Simulation summary

HSE06 run on BaMgAsH [P3m1], S incorporated on the As sublattice, 1/9 substitution (remark: doubtful: it includes the strain energy of another functional's geometry) finished: ΔE_sub = 0.18 eV
MS-PBEl run on chalcopyrite zinc tin diarsenide [I-42d], Si incorporated on the Zn sublattice, 1/10 substitution (remark: doubtful: it includes the strain energy of another functional's geometry) finished: ΔE_sub = 1.47 eV
r²SCAN run on gallium monophosphide, B incorporated on the Ga sublattice, 1/27 substitution finished: ΔE_sub = 1.39 eV
LDA run on chalcopyrite copper indium selenide, Na incorporated on the In sublattice, 1/8 substitution (remark: doubtful: it includes the strain energy of another functional's geometry) finished: ΔE_sub = 0.19 eV
HSE06 run on Ti2VMo5 [I4/mmm], Ta incorporated on the vanadium sublattice, 1/4 substitution finished: ΔE_sub = -0.23 eV
PET-OMat-S (machine-learned potential) run on CrB-type niobium monoboride, Ir incorporated on the Nb sublattice, 1/14 substitution finished: ΔE_sub = 1.70 eV
PBEsol run on lithium hexahydridoplatinate(IV) [Fm-3m], Fe incorporated on the Pt sublattice, 1/8 substitution finished: ΔE_sub = 3.49 eV
PET-OMat-S (machine-learned potential) run on Sn3Si4Ge7 [Imm2], Pb incorporated on the Si sublattice (site 4 of 4), 1/8 substitution finished: ΔE_sub = 0.54 eV